First-principles data

Crystal	Case	Method	Remark	Infrared intensity (per cell, summed over both in-plane directions) [km/mol]
amorphous SiO2 slab bearing 4.1 OH per square nanometer of surface	band of the Si-O stretch of O bonded to Hf and Si (mixed with the symmetric Hf-O stretch of O bonded to Hf and Si; the highest in wavenumber of 3 such; one mode per cell) at the reacting site after the step O-H* + (O)2HfCl2* → (O)3HfCl* + HCl (earlier: HfCl4 binds at O-H and loses Cl as HCl, then the grafted group loses Cl as HCl to another O-H), cell area 1.5 nm²	DFT-PBEsol	not checked against measurements; one small patch, and a learned potential made the glass; the product may have lower forms; rough, from few k-points	100